crystal & symmetry & system & method & computed electronic band gap [eV] \\
\hline
FeOs2RuAl8 & Pm & - & HISS & 0.00 \\
HfTaSe & P4/nmm & sheet, 3 layers & HSE06+D3(BJ) & 0.00 \\
ordered Sr0.5Ca1.5Ge & Pmc21 & (110)-oriented surface, 8.5 Å thick film & HSE & 0.41 \\
SrGaAlSe4 & P4/nbm & (101)-oriented surface, 9.6 Å thick film & r2SCAN+rVV10 & 2.39 \\